Pb4SSe3 (space group Imm2) | DFT-LDA | CBM effective mass: 0.22 m_e
WMoSe4 (space group No. 187), +0.8% (0001) biaxial strain | vdW-DF | CBM effective mass: 0.57 m_e
GeSi2O6 (space group No. 21), uniaxially strained by +0.5% along [010] | GGA-PBEsol | CBM effective mass: 0.54 m_e
CaPbHfTiO6 (space group No. 6), 3 GPa | GGA-PBEsol (remark: doubtful: the cells may differ in a second way, such as a distortion that only some of them made, so their differences needn't come from the stated change) | CBM effective mass: 1.31 m_e